Relaxed structures from a DFT study of the gas-phase ligand exchange MoHCl4 + AlH3 → MoH2Cl3 + AlH2Cl

They can include metastable forms and fragments. Learned potentials proposed many of the starting structures.

The products' complex (1 Al, 4 Cl, 4 H and 1 Mo atoms, doublet), relaxed in ωB97X-V:
10
pbc="F F F"
Mo 0.562 -0.826 0.713
Cl -1.229 3.232 0.235
Cl 2.744 -1.117 1.243
Cl 1.446 1.081 -0.767
Cl -0.803 -2.122 1.898
H 0.459 -1.841 -0.644
Al -0.742 1.406 -0.678
H -0.19 -1.1 -0.806
H -0.726 0.387 0.747
H -1.523 0.899 -1.94

The products' complex (1 Al, 4 Cl, 4 H and 1 Mo atoms, doublet), relaxed in ωB97X-D3(BJ):
10
pbc="F F F"
Mo -0.809 0.709 0.643
Cl 0.89 -1.214 1.312
Cl -0.183 1.616 2.6
Cl -2.168 -1.059 0.233
Cl -1.967 2.373 -0.23
H 0.684 1.246 0.198
Al 1.059 -1.165 -0.884
H 2.361 -0.423 -1.363
H -0.165 0.24 -0.889
H 0.299 -2.324 -1.621

The products' complex (1 Al, 4 Cl, 4 H and 1 Mo atoms, doublet), relaxed in ωB97X-V:
10
pbc="F F F"
Mo -0.74 0.86 0.503
Cl 0.74 -1.057 1.519
Cl -0.006 2.053 2.267
Cl -2.304 -0.787 0.395
Cl -1.718 2.462 -0.67
H 0.795 1.159 -0.018
Al 0.961 -1.369 -0.657
H 2.33 -0.816 -1.203
H -0.182 0.072 -0.92
H 0.125 -2.577 -1.217
